The band of the antisymmetric Si-O stretch of O bonded to two Si (the lower in wavenumber of 2 such; one mode per cell) at the reacting site after the step O-H* + O-SiMe2(NMe2)* → (O)2SiMe2* + HNMe2 (earlier: SiMe2(NMe2)2 binds at O-H and loses NMe2 as HNMe2) on amorphous SiO2 with 4.1 OH/nm² (1.5 nm² cell) was studied in DFT (PBEsol) (remark: not checked against measurements; one small patch, and a learned potential made the glass; the product may have lower forms), where its per-cell infrared absorption intensity for light polarized normal to the surface equals 8.2 km/mol.
The band of the skeletal bend at C bonded to three C and Hf (mixed with the motion of the slab's own bonds; the lower in wavenumber of 2 such; 2 modes per cell) at the reacting site after the step Si-H* + Hf(MeCp)2Me(OMe) → Si-Hf(MeCp)2(OMe)* + CH4 on Si(100)-(2×1):H with one H bonded to each Si of every dimer (1.2 nm² cell) was studied in rev-vdW-DF2 (remark: not checked against measurements; the product may have lower forms; less sure, as it couples to atoms that were held), where its per-cell infrared absorption intensity for light polarized normal to the surface equals 0.3 km/mol.